DFT results

According to HISS, TmCo2B2C (space group I4/mmm) has a N(E) within ~0.2 eV of E_F of 0.250 states/eV per atom, a spin polarization near E_F of -26.15 % and a max. atomic spin moment m_s of 1.945 Bohr magnetons.

According to HSE12s+SOC, the (11-20) surface of LaCu2InO4 (space group P-3m1) (9.0 Å film) (remark: doubtful: it includes the strain energy of another functional's geometry) has a specific surface energy of 0.55 J m⁻².

According to r²SCAN, Sn2SiTe3S (space group Cm) has a volume of 36.4 Å³ per atom.

At the GGA-PBEsol level, an Al-for-Cd substitution (Al_Cd) (site 2 of 2) in Ba2Cd2As3 (space group C2/m) (substitution level 1/12) shows a substitution energy E_sub of 0.03 eV.

According to GGA-PBEsol, Sr3CaFePtO8 (space group Amm2) has a net magnetization of 0.28 μB per atom.

At the r²SCAN level, the (1 0 0) face of orthorhombic Cu3Ge (t_film = 8.3 Å) shows a work function Φ of 4.76 eV. As measured, Cu3Ge (ε1 (orthorhombic), Pmmn) has a work function of 4.47 eV (film, epitaxial on c-plane sapphire, twinned, average over surface, KPFM).

According to GGA-PBEsol, BiSbOS2 (space group Cmc21) (remark: doubtful: two programs disagree under PBEsol) has an imaginary part of the refractive index at 589 nm of 1.484.

At the SCAN+rVV10 level, TaNb4Se4 (space group I4/m) shows a N(E) within ~0.4 eV of E_F of 0.494 states/eV per atom.

At the r²SCAN level, Mo2CoNi3Si6 (space group Pm) shows an average distance from Ni to its 8 nearest neighbors of 2.375 Å and an average distance from Co to its 8 nearest neighbors of 2.352 Å.

At the r2SCAN+D3(BJ) level, the (1 0 0) face of La4In2O (space group I4/mmm) (t_film = 9.8 Å) shows a N(E) within ~0.2 eV of E_F of 0.801 states/eV per atom.

According to BEEF-vdW, the (11-20) face of Sc2PBi (space group R-3m) (t_film = 9.5 Å) (remark: doubtful: it includes the strain energy of another functional's geometry) has a specific surface energy of 1.11 J m⁻².

At the r²SCAN level, Rh2ZnPdBi8 (space group I4/mmm) shows a volume of 26.1 Å³ per atom.